First-principles data

Task: estimate the ωB97M-V//ωB97X-D3(BJ) result for gaseous MnI2⁺ (quintet, cation of: manganese diiodide) (remark: spin-contaminated).
Answer: septet electronic energy relative to the quintet 0.17 eV

Task: estimate the ωB97M-V/SMD//B3LYP-D4 result for the first transition state in the aqueous cleavage of the Si-O bond of SiF3-OGe(OH)3 (a cluster model of SiGe's oxide) by water (helped by H3PO4) (3 further explicit waters, etchant at 1 mol/L, associative path; at this point: Si-O forms).
Answer: Si–O(leaving group) Wiberg bond index 0.77, intrinsic atomic orbital (IAO) charge on the Si center 2.06 e, IAO partial charge of the leaving oxygen atom -0.98 e and Wiberg bond order (WBO) of the forming silicon–oxygen bond 0.22